Calculated properties

* gas-phase reaction WO2(OEt)2 → WO2(OEt) + OEt: PBE0-D3(BJ) R(W-O_LG) in the reactant, LG = leaving group 1.856 Å, summed Wiberg-Mayer bond order to the departing ligand 0.91, inverse compliance constant of the breaking bond 446 N/m, atoms-in-molecules (AIM) charge on the leaving ligand in the reactant -0.52 e, electronic dissociation energy to frozen fragments 469 kJ/mol
* gas-phase reaction W(CO)5(thf) → W(CO)5 + THF, thf: tetrahydrofuran: PBE0-D3(BJ) R(W-O_LG) in the reactant, LG = leaving group 2.266 Å, summed Wiberg-Mayer bond order to the departing ligand 0.23, inverse compliance constant of the breaking bond 111 N/m, atoms-in-molecules (AIM) charge on the leaving ligand in the reactant 0.05 e, electronic dissociation energy to frozen fragments 129 kJ/mol
* gas-phase reaction WCl5(OH) → WCl5 + OH: PBE0-D3(BJ) R(W-O_LG) in the reactant, LG = leaving group 1.848 Å, summed Wiberg-Mayer bond order to the departing ligand 1.06, inverse compliance constant of the breaking bond 384 N/m, atoms-in-molecules (AIM) charge on the leaving ligand in the reactant -0.43 e, electronic dissociation energy to frozen fragments 394 kJ/mol
* the gas-phase reaction W(CO)5(OH2) → W(CO)5 + H2O: PBE0-D3(BJ) R(W-O_LG) in the reactant, LG = leaving group 2.340 Å, summed Wiberg-Mayer bond order to the departing ligand 0.22, inverse compliance constant of the breaking bond 83 N/m, atoms-in-molecules (AIM) charge on the leaving ligand in the reactant 0.05 e, electronic dissociation energy to frozen fragments 95 kJ/mol
* gas-phase reaction WF4(OH)2 → WF4(OH) + OH: PBE0-D3(BJ) R(W-O_LG) in the reactant, LG = leaving group 1.860 Å, summed Wiberg-Mayer bond order to the departing ligand 1.01, inverse compliance constant of the breaking bond 412 N/m, atoms-in-molecules (AIM) charge on the leaving ligand in the reactant -0.48 e, electronic dissociation energy to frozen fragments 503 kJ/mol